DFT results

Q: What does RPBE ΔSCF on r2SCAN+rVV10 geometries give for a C atom (in C2H5S; bonded to 3 H and C) of reacted EtSH (split into C2H5S (on Co) and H (on Co)) on bare Co(0001) (coverage 1.19 per nm²) (remark: not checked against measurements; other products may be lower; the hole is probably overscreened in this small cell)?
A: The core-level C 1s binding-energy shift (relative to C bonded to 3 H and C in gaseous EtSH, after adding the adsorbate-free surface's work function) is -1.22 eV.

Task: estimate the scalar-relativistic r2SCAN result for an isolated pair of neutral Rb and W atoms (lowest electronic state found, relative to the separate atoms) (remark: not checked against measurements; lacks spin-orbit coupling, which matters here).
Answer: two-body interaction energy at 1.1 Å separation 146.3 eV, two-body interaction energy at 1.2 Å separation 96.00 eV, two-body interaction energy at 1.3 Å separation 63.63 eV, two-body interaction energy at 1.4 Å separation 42.51 eV, two-body interaction energy at 1.5 Å separation 28.63 eV and two-body interaction energy at 1.6 Å separation 19.45 eV

Task: estimate the DD-r2SCAN result for Fe on In's site in bixbyite In2O3 (Ia-3) (on the In site with 6 O neighbours at a mean 2.18 Å, net spin 3 μB at charge +2 and 4 μB at charge +1, in a metastable form at charge +1) (remark: such barriers missed their lab check, and real ones can be far lower).
Answer: Marcus barrier for electron capture in charge state +2 1.07 eV

Q: What does HSE give for a vacancy–chlorine defect pair (V_Al–Cl_O) in alpha-alumina (R-3c) (charge +1, spin 1/2, about C1 symmetry, nucleus: Cl with 1 O at 1.67 Å and 2 Al at 2.55 to 2.57 Å, part of the defect, 2.26 Å from the atom with the most spin) (remark: the ground state is unsure)?
A: The ³⁵Cl nuclear quadrupole coupling constant e²qQ/h is -105 MHz, the asymmetry of the EFG tensor is 0.31, the spin-up minus spin-down electron count in the atom's Voronoi cell is 0.177 electrons, the s-orbital spin population in the atom's PAW sphere is 0.012 electrons, the local p-channel spin population (PAW-sphere projection) is 0.147 electrons and the integrated d spin density inside the atomic PAW sphere is 0.004 electrons.

Q: What does rev-vdW-DF2 give for AlCl2_ads → AlCl_ads + Cl_ads on aluminum-terminated RuAl(100) (remark: this method missed its lab check)?
A: The Ea from the adsorbed reactant is 0.34 eV.

Task: estimate the ωB97M-V//ωB97X-D3(BJ) result for the gas-phase dissociative electron attachment e⁻ + HtBu-amd → tBu-amd + H⁻ (parent molecule: N,N'-di-tert-butylacetamidine) (remark: not checked against measurements).
Answer: 0 K thermochemical limit for the reaction 3.42 eV

Task: estimate the PBE0-D3(BJ) result for gaseous [ZnMe(vinyl)]2.
Answer: smallest Zn-C interatomic distance, central atom to ligand 1.929 Å, maximum Zn-C distance between the central atom and its ligands 1.947 Å, q_IAO of the central Zn 1.22 e, Bader charge of the central Zn atom 0.86 e and spacing between the two central atoms 3.136 Å

Task: estimate the HISS result for O interstitial defect in a low-density amorphous InGaZnO4 network (4.75 g cm⁻³) (at a site where it rests at charge 0 as a peroxide ion, with O bonded to Ga at 1.94 Å, Zn at 2.21 Å, and O bonded to Ga at 2.05 Å, In at 2.21 Å) (remark: a learned potential made the glass; not checked against measurements, and a related check on crystals missed; one site in one model; includes a lasting rearrangement of the glass).
Answer: E_CBM - E(0/-2) 1.67 eV and E(0/-2) - E_VBM 1.92 eV